Hf₆ZnIn [P4/mmm, tetragonal] by r²SCAN => imaginary part of the dielectric constant due to interband transitions at 0.5 eV 67, imaginary part of the dielectric constant due to interband transitions at 0.75 eV 50, imaginary part of the dielectric constant due to interband transitions at 1 eV 56, imaginary part of the dielectric constant due to interband transitions at 1.25 eV 42, imaginary part of the dielectric constant due to interband transitions at 1.5 eV 35, imaginary part of the dielectric constant due to interband transitions at 2 eV 26
ThCuPO [P4/nmm, tetragonal] by r²SCAN => imaginary part of the dielectric constant due to interband transitions at 3 eV 18, imaginary part of the dielectric constant due to interband transitions at 5 eV 5.8
SrMg₄AgZn₂ [R3̄m, rhombohedral] by r²SCAN => imaginary part of the dielectric constant due to interband transitions at 3 eV 6.3, imaginary part of the dielectric constant due to interband transitions at 5 eV 1.7
Ca₂CuNiN₂ [Pmmm, orthorhombic] by r²SCAN => imaginary part of the dielectric constant due to interband transitions at 3 eV 6.1, imaginary part of the dielectric constant due to interband transitions at 5 eV 5.0
Fe₅Co [P4/mmm, tetragonal] by r²SCAN => imaginary part of the dielectric constant due to interband transitions at 0.5 eV 21, imaginary part of the dielectric constant due to interband transitions at 0.75 eV 18, imaginary part of the dielectric constant due to interband transitions at 1 eV 19, imaginary part of the dielectric constant due to interband transitions at 1.25 eV 20, imaginary part of the dielectric constant due to interband transitions at 1.5 eV 21, imaginary part of the dielectric constant due to interband transitions at 2 eV 19
MgZr₆N [P1̄, triclinic] by r²SCAN => imaginary part of the dielectric constant due to interband transitions at 0.5 eV 67, imaginary part of the dielectric constant due to interband transitions at 0.75 eV 53, imaginary part of the dielectric constant due to interband transitions at 1 eV 41, imaginary part of the dielectric constant due to interband transitions at 1.25 eV 33, imaginary part of the dielectric constant due to interband transitions at 1.5 eV 27, imaginary part of the dielectric constant due to interband transitions at 2 eV 20
ScPd₂Sb [Fm3̄m, cubic] by r²SCAN => imaginary part of the dielectric constant due to interband transitions at 0.5 eV 18, imaginary part of the dielectric constant due to interband transitions at 0.75 eV 17, imaginary part of the dielectric constant due to interband transitions at 1 eV 16, imaginary part of the dielectric constant due to interband transitions at 1.25 eV 20, imaginary part of the dielectric constant due to interband transitions at 1.5 eV 24, imaginary part of the dielectric constant due to interband transitions at 2 eV 19
Mg₅GaSn₆ [Cmmm, orthorhombic] by r²SCAN => imaginary part of the dielectric constant due to interband transitions at 3 eV 13, imaginary part of the dielectric constant due to interband transitions at 5 eV 2.2
ScZrFeCo [F4̄3m, cubic] by r²SCAN => imaginary part of the dielectric constant due to interband transitions at 3 eV 19, imaginary part of the dielectric constant due to interband transitions at 5 eV 12
CaNiIn [Pnma] by r²SCAN => imaginary part of the dielectric constant due to interband transitions at 3 eV 9.1, imaginary part of the dielectric constant due to interband transitions at 5 eV 3.8
La₂Pd₃GaAl₄ [P4̄m2, tetragonal] by r²SCAN => imaginary part of the dielectric constant due to interband transitions at 3 eV 7.1, imaginary part of the dielectric constant due to interband transitions at 5 eV 7.1
Sc₂IrGa₅ [I4/mmm, tetragonal] by r²SCAN => imaginary part of the dielectric constant due to interband transitions at 3 eV 16, imaginary part of the dielectric constant due to interband transitions at 5 eV 9.2
Ag₂Ga₆Al [P6̄m2, hexagonal] by r²SCAN => imaginary part of the dielectric constant due to interband transitions at 3 eV 4.0, imaginary part of the dielectric constant due to interband transitions at 5 eV 1.7
Ca₂PdPtSn₄ [Amm2, orthorhombic] by r²SCAN => imaginary part of the dielectric constant due to interband transitions at 3 eV 14, imaginary part of the dielectric constant due to interband transitions at 5 eV 6.5
TiVCAs [P63mc] by r²SCAN => imaginary part of the dielectric constant due to interband transitions at 0.5 eV 66, imaginary part of the dielectric constant due to interband transitions at 0.75 eV 52, imaginary part of the dielectric constant due to interband transitions at 1 eV 44, imaginary part of the dielectric constant due to interband transitions at 1.25 eV 37, imaginary part of the dielectric constant due to interband transitions at 1.5 eV 27, imaginary part of the dielectric constant due to interband transitions at 2 eV 21
MgNiRh [Imma, orthorhombic] by r²SCAN => imaginary part of the dielectric constant due to interband transitions at 0.5 eV 119, imaginary part of the dielectric constant due to interband transitions at 0.75 eV 77, imaginary part of the dielectric constant due to interband transitions at 1 eV 54, imaginary part of the dielectric constant due to interband transitions at 1.25 eV 39, imaginary part of the dielectric constant due to interband transitions at 1.5 eV 27, imaginary part of the dielectric constant due to interband transitions at 2 eV 17
Sc₆MnGa₂ [P6̄2m, hexagonal] by r²SCAN => imaginary part of the dielectric constant due to interband transitions at 3 eV 12, imaginary part of the dielectric constant due to interband transitions at 5 eV 5.6
Ni₂CoS₆ [C2/m, monoclinic] by r2SCAN+rVV10 => imaginary part of the dielectric constant due to interband transitions at 3 eV 12, imaginary part of the dielectric constant due to interband transitions at 5 eV 4.6
La2SnBi [Cmcm] by r2SCAN+rVV10 => imaginary part of the dielectric constant due to interband transitions at 3 eV 14, imaginary part of the dielectric constant due to interband transitions at 5 eV 9.8
Ni₅SbAs [P4/mmm, tetragonal] by r²SCAN => imaginary part of the dielectric constant due to interband transitions at 0.5 eV 49, imaginary part of the dielectric constant due to interband transitions at 0.75 eV 30, imaginary part of the dielectric constant due to interband transitions at 1 eV 32, imaginary part of the dielectric constant due to interband transitions at 1.25 eV 31, imaginary part of the dielectric constant due to interband transitions at 1.5 eV 23, imaginary part of the dielectric constant due to interband transitions at 2 eV 17
BaLaPt₁₀ [Pmmm, orthorhombic] by r²SCAN => imaginary part of the dielectric constant due to interband transitions at 3 eV 13, imaginary part of the dielectric constant due to interband transitions at 5 eV 6.9
NaPtIn₅ [P4/mmm, tetragonal] by r²SCAN => imaginary part of the dielectric constant due to interband transitions at 3 eV 10, imaginary part of the dielectric constant due to interband transitions at 5 eV 3.9
SrCu₄P₃ [P4/mmm, tetragonal] by r²SCAN => imaginary part of the dielectric constant due to interband transitions at 0.5 eV 18, imaginary part of the dielectric constant due to interband transitions at 0.75 eV 14, imaginary part of the dielectric constant due to interband transitions at 1 eV 7.1, imaginary part of the dielectric constant due to interband transitions at 1.25 eV 4.8, imaginary part of the dielectric constant due to interband transitions at 1.5 eV 4.9, imaginary part of the dielectric constant due to interband transitions at 2 eV 6.7
Zr₂NiAl [P1̄, triclinic] by r²SCAN => imaginary part of the dielectric constant due to interband transitions at 0.5 eV 92, imaginary part of the dielectric constant due to interband transitions at 0.75 eV 63, imaginary part of the dielectric constant due to interband transitions at 1 eV 45, imaginary part of the dielectric constant due to interband transitions at 1.25 eV 33, imaginary part of the dielectric constant due to interband transitions at 1.5 eV 27, imaginary part of the dielectric constant due to interband transitions at 2 eV 20
anticotunnite Mg₂Si by r²SCAN => imaginary part of the dielectric constant due to interband transitions at 3 eV 33, imaginary part of the dielectric constant due to interband transitions at 5 eV 4.8
Ti₂Ga₃Al [Cmmm, orthorhombic] by r²SCAN => imaginary part of the dielectric constant due to interband transitions at 0.5 eV 50, imaginary part of the dielectric constant due to interband transitions at 0.75 eV 42, imaginary part of the dielectric constant due to interband transitions at 1 eV 33, imaginary part of the dielectric constant due to interband transitions at 1.25 eV 26, imaginary part of the dielectric constant due to interband transitions at 1.5 eV 22, imaginary part of the dielectric constant due to interband transitions at 2 eV 22
SrMg2PtGe [I4mm] by r²SCAN => imaginary part of the dielectric constant due to interband transitions at 0.5 eV 19, imaginary part of the dielectric constant due to interband transitions at 0.75 eV 14, imaginary part of the dielectric constant due to interband transitions at 1 eV 14, imaginary part of the dielectric constant due to interband transitions at 1.25 eV 17, imaginary part of the dielectric constant due to interband transitions at 1.5 eV 19, imaginary part of the dielectric constant due to interband transitions at 2 eV 17
La4ReBr5 [C2/m] by r2SCAN+rVV10 => imaginary part of the dielectric constant due to interband transitions at 0.5 eV 4.0, imaginary part of the dielectric constant due to interband transitions at 0.75 eV 1.7, imaginary part of the dielectric constant due to interband transitions at 1 eV 1.6, imaginary part of the dielectric constant due to interband transitions at 1.25 eV 1.4, imaginary part of the dielectric constant due to interband transitions at 1.5 eV 2.0, imaginary part of the dielectric constant due to interband transitions at 2 eV 4.9
SrPd₄Zn₂Al [R3̄m, rhombohedral] by r²SCAN => imaginary part of the dielectric constant due to interband transitions at 0.5 eV 59, imaginary part of the dielectric constant due to interband transitions at 0.75 eV 39, imaginary part of the dielectric constant due to interband transitions at 1 eV 37, imaginary part of the dielectric constant due to interband transitions at 1.25 eV 16, imaginary part of the dielectric constant due to interband transitions at 1.5 eV 12, imaginary part of the dielectric constant due to interband transitions at 2 eV 10
La₂CoPtN [P4/mmm, tetragonal] by r²SCAN => imaginary part of the dielectric constant due to interband transitions at 0.5 eV 33, imaginary part of the dielectric constant due to interband transitions at 0.75 eV 31, imaginary part of the dielectric constant due to interband transitions at 1 eV 30, imaginary part of the dielectric constant due to interband transitions at 1.25 eV 28, imaginary part of the dielectric constant due to interband transitions at 1.5 eV 17, imaginary part of the dielectric constant due to interband transitions at 2 eV 16
LaCuBN [P4/nmm, tetragonal] by r²SCAN => imaginary part of the dielectric constant due to interband transitions at 0.5 eV 22, imaginary part of the dielectric constant due to interband transitions at 0.75 eV 25, imaginary part of the dielectric constant due to interband transitions at 1 eV 24, imaginary part of the dielectric constant due to interband transitions at 1.25 eV 12, imaginary part of the dielectric constant due to interband transitions at 1.5 eV 6.2, imaginary part of the dielectric constant due to interband transitions at 2 eV 3.1
Sc₄NiAl₃ [P4/mmm, tetragonal] by r²SCAN => imaginary part of the dielectric constant due to interband transitions at 0.5 eV 37, imaginary part of the dielectric constant due to interband transitions at 0.75 eV 27, imaginary part of the dielectric constant due to interband transitions at 1 eV 26, imaginary part of the dielectric constant due to interband transitions at 1.25 eV 25, imaginary part of the dielectric constant due to interband transitions at 1.5 eV 26, imaginary part of the dielectric constant due to interband transitions at 2 eV 22